optB86b-vdW gives a bilayer of GaSe-type Ga2SeTe (Te-Ga-Ga-Se from the bottom) on SnSe2 sliding from AbC AbbA to AbC BccB stacking (stacking listed bottom to top, anions in uppercase, layers strained to a common in-plane lattice constant) (remark: not checked against measurements) a unit cell length a of 3.883 Å.
HSE06-D3(BJ)//r2SCAN+rVV10 gives the reaction O-H* + SiH3(NsBu2) → O-SiH3* + HNsBu2 (first ligand exchange; NsBu2 = di-sec-butylamido) on non-crystalline SiO2 bearing 4.1 surface OH groups per nm² (simulation cell of area 1.45 nm²) (remark: one patch of a glass that a learned potential made) a calculated band gap of the thin slab before the reaction step (surface states included) of 7.32 eV, a vacuum-aligned highest occupied eigenvalue of the initial slab of -9.09 eV, a lowest unoccupied energy level of the starting slab with respect to vacuum of -1.78 eV, a calculated post-reaction bandgap of the thin slab with surface states included and any volatile product desorbed of 7.32 eV, a vacuum-referenced highest occupied level of the reacted slab once any volatile product has desorbed of -8.95 eV and a position of the reacted slab's lowest empty electronic state relative to E_vac after release of any product gas of -1.63 eV.
HSE06 predicts that an O-site vacancy next to substitutional Si on the Al site in rhombohedral perovskite lanthanum aluminum oxide (ground-state structure at each charge state q) (remark: the pair may not be bound; not checked against measurements) has an ε(3+/2+) − Ev of 3.52 eV.
r2SCAN predicts that substitutional Mg on the Zr site next to substitutional Mg on the Zr site in monoclinic zirconium oxide (charge -2, atom: Mg with 6 O at 2.06 to 2.34 Å, part of the defect) has a ground-state Bader charge of Mg of 1.70 e.
ωB97X-D3(BJ) gives the pre-reaction complex of the gas-phase ligand exchange NbHCl4 + BH3 → NbH2Cl3 + BH2Cl (spin singlet) a Nb-Cl internuclear distance for the bond broken in going from reactants to products of 2.29 Å, a Mayer bond order of the Nb–Cl bond broken in the reaction of 1.15, a B-H internuclear distance for the bond broken in going from reactants to products of 1.26 Å, a Mayer bond order of the B–H bond broken in the reaction of 0.64, a Nb-H bond distance (bond that forms during the reaction) of 2.01 Å and a Nb-H Mayer bond order (bond formed by the reaction) of 0.29.
r2SCAN+rVV10 on rescaled r2SCAN geometries gives an interstitial S atom in orthorhombic ZrSi2 (zirconium disilicide) in Cmcm (minimum-energy configuration, S uptake from S2 gas) (remark: not checked against measurements) a heat of solution without zero-point correction of 2.41 eV and an energy of dissolution (r2SCAN ZPVE included) of 2.43 eV.
HSE06 on r2SCAN geometries predicts that a Ga atom (bonded to 4 O; 3.04 Å from the defect) at an O vacancy (charge +2; the missing O was bonded to 2 Ga and 1 Zn; nearest metals Zn at 2.1 Å, Ga at 2.3 Å, Ga at 2.9 Å, Ga at 3.0 Å and Zn at 3.7 Å) in amorphous phase of In-Ga-Zn-O with 1:2:1 cation stoichiometry (remark: such values missed their lab check; a learned potential made the glass) has a ⁷¹Ga NMR quadrupolar coupling parameter C_Q of 33.0 MHz.
HSE06 gives Sn_W with adjacent adsorbed H in monolayer 2H-WS2 without substrate (remark: the same atoms are lower as another defect; such sites, shapes and spins missed their lab check) a nearest-neighbour Sn–S distance in charge state 0 of 2.42 Å, a Bader charge of Sn for the defect in charge state 0 of 1.54 e, a nearest-neighbour H–S distance in charge state 0 of 1.35 Å, a perpendicular height of the H atom above the sheet's outermost atomic plane for q = 0 of 1.12 Å, a Bader charge of H for the defect in charge state 0 of 0.03 e and a total magnetic moment (spin only) in charge state -1 of 0.0 μB.
r2SCAN+rVV10 gives the band of the S-H stretch of weakly hydrogen-bonded SH bonded to Ge (3 modes per cell) on Ge(100)-(2×1) surface made up of H–Ge–Ge–SH dimers with all SH groups on one side of the row (simulation cell of 1.3 nm²) (remark: rough for a hydrogen-bonded group) a Morse-corrected vibrational frequency of 2466 cm-1.
r2SCAN gives one impact of a neutral 50 eV Ar atom on reconstructed adsorbate-free β-Si3N4(0001) (0° incidence, aimed 0.1 Å from the midpoint of the widest opening between the uppermost atoms, line of flight 0.24 Å from a N atom lying 1.7 Å beneath the top and 1.54 Å from a Si atom lying 1.9 Å beneath the top, T_slab = 0 K, at the force maximum on the projectile) (remark: not checked against measurements; one trajectory, not a mean) a potential energy with respect to the substrate at rest and the projectile at infinite separation of 12.54 eV.
HSE06 predicts that substitutional Hf on the Y site next to substitutional Ge on the Y site in cubic yttrium(III) oxide in Ia-3 (ground-state structure at each charge state q) (remark: not checked against measurements) has a relaxation volume for q = -2, EF at the VBM of 5.1 Å³, a relaxation volume for q = -2, EF at the CBM of -4.1 Å³, a lower bound over defect orientations of the formation energy change per unit tensile biaxial strain in the (001) plane, charge -2, Fermi level at VBM of -113 meV/%, a largest (most positive) strain derivative of the formation energy among defect orientations, (001) biaxial tension, charge state -2, Fermi level at the valence band maximum of -4 meV/%, a dE_f/dε for uniaxial stress ∥ [110] (ε > 0 in tension, q = -2, EF = E_VBM, min. over orientations) of -56 meV/% and a max ∂E_form/∂ε for [110] uniaxial stress, tension positive, maximum taken over orientations, charge state q = -2, εF = VBM of 48 meV/%.
r2SCAN+rVV10 on rescaled r2SCAN geometries predicts that an interstitial N atom in cubic TiC (titanium monocarbide) in Fm-3m (kick-out configuration with N on the C site, in equilibrium with 1 bar N2, provided no compound precipitates) (remark: not checked against measurements; the lowest interstitial has a host atom off its site, which may take a high barrier to reach; in the undisturbed crystal it would dissolve less, bind to vacancies much more strongly and perhaps move faster) has a log10 of the equilibrium concentration of dissolved N in atoms per host atom at 100 °C of -17.2, a log10 of the equilibrium concentration of dissolved N in atoms per host atom at 400 °C of -11.1 and a log10 of the equilibrium concentration of dissolved N in atoms per host atom at 800 °C of -8.1.
HISS gives a C dangling bond (backed by three Si, a C adatom over a second-layer C) with added H near the interface of nitrided SiO2 on the polar faces of 4H-SiC (d = 0.4 Å into nitrided a-SiO2, interface 1 (4H-SiC Si face, (0001))) (remark: one site in one model; a lower structure may be missing; the same calculation in HSE06 missed its lab check) an energy gain on capture of a free H atom (positive if bound) without change of the charge state 0 of 4.66 eV, an E_bind(H) (isolated-atom reference, exothermic positive, EF at midgap of 4H-SiC) of 3.61 eV and an energy gain on capture of a neutral H atom from vacuum (Fermi level at the 4H-SiC conduction-band minimum, positive if exothermic) of 4.66 eV.
LAK with a full core hole on r2SCAN geometries predicts that an O atom (neighbours In at 2.09 Å (which has 5 O), In at 2.13 Å (4 O), In at 2.29 Å (6 O), In at 2.30 Å (6 O); 2.55 Å from the defect) at an O vacancy (charge +2; the missing O was bonded to 3 In; nearest metals In at 2.2 Å, In at 2.5 Å, Ga at 2.7 Å, Zn at 2.7 Å and Zn at 2.8 Å) in amorphous phase of In-Ga-Zn-O with 2:1:1 cation stoichiometry (remark: such values missed their lab check; a learned potential made the glass; includes a lasting rearrangement of the glass) has a shift in the O K-edge absorption threshold with respect to the same atom without the defect of -0.39 eV and an E_centroid(with defect) − E_centroid(without defect) for the same atom's O K-edge absorption of -0.11 eV.
HSE06 (relaxed in HSE06) predicts that interstitial O in amorphous In-Zn oxide (In:Zn = 1:2) (remark: a learned potential made the glass; not checked against measurements, and a related check on crystals missed) has a site-to-site variation (standard deviation) of the -1/-2 defect level of 0.29 eV, a site-to-site spread (1σ) in the (0/-2) defect level position above Ev of 0.20 eV and a site-to-site spread (1σ) in the (-1/-2) defect level position above Ev of 0.27 eV.
DD-r2SCAN gives substitutional Ni on the Ti site in anatase titania (net spin moment: 2 μB for charge +2, 1 μB for charge +1) (remark: the same atoms are lower as another defect; such values missed their lab check) a vertical emission energy for radiative electron capture at charge state +2 of 1.95 eV.
r2SCAN + spin-orbit coupling + Boltzmann transport with a constant mean free path predicts that tetragonal Li2Sn5 in P4/mbm (r²SCAN geometry) (remark: not checked against measurements) has a transverse orbital magnetoresistance Δρ/ρ at Bλ = 100 T nm (averaged over three axes) of 8.3 %, a transverse orbital magnetoresistance Δρ/ρ at Bλ = 1000 T nm (averaged over three axes) of 150 %, a longitudinal orbital magnetoresistance Δρ/ρ at Bℓ = 100 T nm, averaged over three axes of 3.2 % and a longitudinal orbital magnetoresistance Δρ/ρ at Bℓ = 1000 T nm, averaged over three axes of 39 %.
r2SCAN with HSE06 band edges predicts that P on S's site in Zn4SeS3 in P-43m (an ordered alloy, in the growth that favours it most, with chemical potentials relative to the elements of -0.4 eV for P and -1.77 eV for S) (remark: not checked against measurements) has a formation energy in the +2 charge state with the Fermi level at the valence band maximum of 1.09 eV, a formation energy in the -1 charge state with the Fermi level at the valence band maximum of 2.06 eV and a defect formation energy at mid-gap of 0.54 eV.
r2SCAN+rVV10 on rev-vdW-DF2 geometries gives an ordered monolayer of the phosphonic acid C6H7O3P (R-PO(OH)2 → RPO3H* + ½ H2, R = phenyl) on clean Cu(110) (remark: not checked against measurements; a thicker slab binds a little more weakly; a small difference, which magnifies errors) a ΔE per added molecule (3.19 → 3.72 molecules/nm², ΔE < 0 favorable) of -3.9 eV.
PBEsol on r2SCAN+rVV10 geometries predicts that a shorted capacitor of polar (Pca21) Hf0.5Zr0.5O2 (001) on Ti-ended TiN(111) and under Nb-ended NbN(111) (8 cation planes thick, ordered alloy, rock-salt TiN and rock-salt NbN strained to fit the film, abrupt single-domain model, polarization counted from cubic fluorite, polarized away from the top interface) (remark: the same calculation in HSE06 missed its lab check; an electrode reconstructed; the film became distorted at an interface) has an electron injection barrier at the electrode from which the polarization points away of 0.83 eV, a φBn at the interface where P points from the film into the electrode of 0.33 eV, a hole Schottky barrier height with polarization pointing away from the interface of 3.18 eV and a hole barrier height for polarization directed toward the interface of 3.69 eV.
r2SCAN gives interstitial hydrogen near the interface of SiO2 on (001) Si under a biaxial compression of 1.5% (1.4 Å into the amorphous SiO2 from interface 1, bonded to 1 Si at charge +1, bonded to 1 O at charge -1, Fermi level at the VBM of Si, against H2 molecules) (remark: one site in one model; its rebonding leaves an atom further out short of a bond; the H stays a proton, with its electrons on the stack's own atoms; not checked against measurements) an E^f (q = 0) of 0.82 eV and an E^f (q = -1) of 1.67 eV.
optB88-vdW//rev-vdW-DF2 predicts that the reaction AlI3* → AlI2* + I* on Al-terminated θ-CuAl2(001) precovered with 3.8 (Cp) per nm² (A = 1.83 nm²) (remark: the same calculation in rev-vdW-DF2 missed its lab check on clean surfaces' barriers; the search may have missed a lower arrangement of the layer; no saddle, and the path may rise further) has an apparent barrier along the proposed path, referenced to the gas-phase reactant of 0.19 eV.
LAK on r2SCAN geometries gives a Zn atom (bonded to 4 O at 1.87 to 2.10 Å) in amorphous phase of In-Ga-Zn-O with 1:3:2 cation stoichiometry (quenched sample no. 6, free of defects) (remark: such values missed their lab check; a learned potential made the glass) a ⁶⁷Zn quadrupole coupling constant (C_Q) of -26.5 MHz.
r2SCAN on r2SCAN+rVV10 geometries predicts that intact adsorbed SiMe3(NEt2) on hydroxylated α-Al2O3(0001) (15.3 bridging OH/nm²) (surface concentration Γ = 0.73 nm⁻²) has an adsorbate-induced vacuum level shift relative to the adsorbate-free surface of -0.04 eV.